First-principles data

* indium zinc oxide (amorphous, 2 In per 1 Zn), O atom (bonded to 4 In; 3.04 Å from the defect) at an O vacancy (charge +2; the missing O was bonded to 3 In; nearest metals In at 2.0 Å, In at 2.0 Å, In at 2.2 Å, In at 3.4 Å and In at 3.4 Å): HSE06 on r2SCAN geometries (remark: such values missed their lab check; a learned potential made the glass) ¹⁷O quadrupolar coupling constant C_Q -2.66 MHz
* single Nb-for-Rh substitution 0.2 Å under the mixed Al–Rh termination of RhAl(110): rev-vdW-DF2 height h of Nb above the top atoms of the bare surface 0.18 Å, Nb displacement from the ideal lattice site 0.37 Å, closest niobium–aluminum contact distance 2.70 Å, closest niobium–rhodium contact distance 2.92 Å, net Bader charge of Nb 0.10 e, maximum displacement of the host atoms 0.14 Å